Computed values

[harmonic transition-state theory on rev-vdW-DF2] reaction Ni(CH2CHCH2)(Cp)* → Ni(cyclo[CCHCHCHCH])(CH2CHCH2)* + H* on Ni/Si-terminated NiSi(111) precovered with 3.5 CH3 per nm², surface cell area 1.16 nm² (remark: this method missed its lab check on clean surfaces' barriers; the layer rearranges into a higher form than its reference, and a lower one may exist; the barrier may be far too high, as the path may not begin at the reactant's lowest pose; may be too fast, as any rise to the separated fragments isn't counted): log10 of the rate constant of the forward reaction in s⁻¹ at 200 °C = 2.2, log10 of the rate constant of the forward reaction in s⁻¹ at 300 °C = 4.1, log10 of the rate constant of the forward reaction in s⁻¹ at 400 °C = 5.5
[r2SCAN on HSE06 geometries] zinc-blende Si0.5Ge0.5, tungsten interstitial defect, an ordered alloy, charge +1, spin 1/2, about C3v symmetry, nucleus: Si with 4 Ge at 2.40 to 2.43 Å and 1 W at 2.52 Å, 2.52 Å from the atom with the most spin (remark: sensitive to the k-mesh): spin density integrated over the atom's Voronoi cell = 0.009 electrons
[r2SCAN+rVV10] amorphous Na2Si2O5, one He atom, at one cell's lowest site, centred 2.51 Å from the nearest atom of the undisturbed glass, closest contact He to Na 2.54 Å, at rest (remark: a learned potential made the glass): Bader charge on He = -0.01 e, greatest distance moved by any atom of the glass = 0.05 angstrom, ΔE_strain of the amorphous host = 0.00 eV
[PBE0-D3(BJ)//ωB97X-D3(BJ)] reactant complex of the gas-phase abstraction Ti(CH3CH(CH3)O)4 + H → Ti(CH3CH(CH3)O)3(CH3C(CH3)O) + H2, in the doublet electronic state (remark: not checked against measurements): enthalpy relative to the separated reactants at 298 K = -1.9 kJ mol⁻¹
[HSE06 hybrid DFT] anatase TiO2 in I41/amd, Co on Ti's site, charge +1, spin 1, about Cs symmetry, nucleus: Co with 6 O at 1.77 to 1.94 Å, part of the defect and with the most spin (remark: a lower, rearranged state exists): spin density integrated over the atom's Voronoi cell = 0.946 electrons, spin-up minus spin-down p occupation in the atom's PAW sphere = 0.004 electrons, d-orbital spin population in the atom's PAW sphere = 0.923 electrons
[ωB97M-V//r2SCAN+rVV10] sixfold-coordinated site on ScF3(100), reaction Sc* + 3 F* + 2 HBr(g) → Sc vacancy + ScFBr2(g) + 2 HF(g) at a top Sc atom (originally bonded to 6 F), 1.62 nm² surface cell (remark: r2SCAN+rVV10 missed its lab check on which materials etch; includes a rearrangement of the surface; the vacancy's form may be peculiar to r2SCAN+rVV10): overall reaction energy per atom removed = 4.78 eV
[DD-PBE0 on HSE06 geometries] wurtzite GaN, complex formed by substitutional calcium on the gallium site and substitutional arsenic on the nitrogen site, charge +2, spin 1/2, about C1 symmetry, nucleus: N with 1 As at 1.88 Å, 2 Ga at 1.95 to 1.96 Å and 1 Ca at 2.22 Å, 1.88 Å from the atom with the most spin: ¹⁴N isotropic hyperfine coupling constant = 3.87 MHz, axial part b of the ¹⁴N hyperfine interaction (A∥ = a_iso + 2b) = 5.76 MHz, ¹⁴N nuclear quadrupole coupling constant = 3.81 MHz, spin density integrated over the atom's Voronoi cell = 0.100 electrons
[transition-state theory with Eckart tunneling on r2SCAN-D4//ωB97X-D3(BJ)] gas-phase formation of Si(OH)4 and CH4 from Si(CH3)(OH)3 and H2O by protonolysis (remark: the same calculation in ωB97M-V missed its lab check on rates): log10(k∞/cm³ molecule⁻¹ s⁻¹) at 100 °C = -34.4, log10(k∞/cm³ molecule⁻¹ s⁻¹) at 200 °C = -30.4, log10(k∞/cm³ molecule⁻¹ s⁻¹) at 300 °C = -27.7, log10(k∞/cm³ molecule⁻¹ s⁻¹) at 400 °C = -25.8
[HSE06 hybrid DFT] α-quartz GeO2 in P3121, Au migration by the interstitial mechanism, path: the lowest for long-range travel along one line, charge +1 (remark: not checked against measurements): migration energy = 0.54 eV
[RPBE//rev-vdW-DF2] reaction H2O* + Cl* → HCl* + OH* on Al-terminated Ni2Al3(10-11) (remark: a lower minimum lies just before the saddle; the top lies below the separated reactants or products): activation energy Ea (reference: reactants adsorbed separately) = 0.66 eV
[r2SCAN meta-GGA] Al2O3/In0.5Ga0.5As(110) interface with a nearby oxygen vacancy, 5.5 Å into the amorphous Al2O3 from interface 2, the lower (110) face of In0.5Ga0.5As against Al2O3, at a site bonded to 3 Al, Fermi level at the VBM of In0.5Ga0.5As, against O2 molecules (remark: one site in one model; not checked against measurements): defect formation energy E_f for q = 0 = 6.65 eV
[HISS] nitrogen vacancy with an added sulfur atom near the interface of SiO2 deposited on the polar faces of GaN, in the GaN, 1.3 Å away from interface 1 with SiO2, gallium face (0001) (remark: one site in one model; the defect moves or rebonds away from this site; includes a wider rearrangement of the stack; a lower state of another sort isn't counted; its rebonding leaves an atom further out short of a bond; not checked against measurements): passivation reaction energy (negative if exothermic) exchanging atoms with orthorhombic S8 (Fermi level at mid-gap of GaN) = -2.24 eV, passivation reaction energy (negative if exothermic) from H2S, releasing H2 (Fermi level at mid-gap of GaN) = -1.75 eV
[HSE06 on r2SCAN geometries] amorphous In-Ga-Zn oxide (In:Ga:Zn = 1:2:1), O atom (bonded to 1 In and 2 Zn; 2.15 Å from the defect) at interstitial H (charge +1; as a hydroxyl; nearest metals Ga at 2.5 Å, In at 2.7 Å, In at 3.0 Å, Zn at 3.0 Å and Ga at 3.1 Å) (remark: such values missed their lab check; a learned potential made the glass): oxygen-17 quadrupolar coupling C_Q = 4.96 MHz
[HSE06 on r2SCAN geometries] amorphous In-Ga-Zn oxide (In:Ga:Zn = 2:3:1), Ga atom (bonded to 4 O at 1.81 to 1.91 Å), defect-free, quenched sample 3 (remark: such values missed their lab check; a learned potential made the glass): C_Q (e²qQ/h) of ⁷¹Ga = 9.3 MHz
[r2SCAN ΔSCF on r2SCAN+rVV10 geometries] hydroxylated α-Al2O3(0001), with 15.3 bridging OH per nm², surface O atom (bonded to 2 Al, and to Al of the adsorbate; accepting an H bond from O; level with the adsorbate-free surface's top heavy atom) beside the adsorbed product of the step O-AlMe(OiPr)* + O3 → O-AlMe(OCMe2-OOOH)* (earlier: AlMe2(OiPr) monomer binds at O-H and loses Me as CH4), coverage 0.73 per nm² (remark: its lab check passed, but had no case like this; the product may have lower forms): O 1s core-level binding energy (CLBE, from the surface's pre-adsorption vacuum level, aligned to one measured peak) = 533.93 eV, O 1s binding energy shift relative to the substrate peak = -0.31 eV, O 1s core-level shift excluding final-state screening, relative to the same line of the substrate = -0.57 eV, final-state contribution to the O 1s core-level shift relative to the substrate peak = 0.26 eV
[TASK] V_Ga near the interface of HfO2 with the (0001) face of GaN, depth 6.1 Å in GaN, interface 1 = Ga-polar (0001) GaN meeting HfO2, 4 N nearest neighbours (remark: one site in one model; the defect moves or rebonds away from this site; the same calculation in HSE06 missed its lab check): disproportionation energy U_eff for 2 D^q → D^(q+1) + D^(q−1), q = +3 = 0.87 eV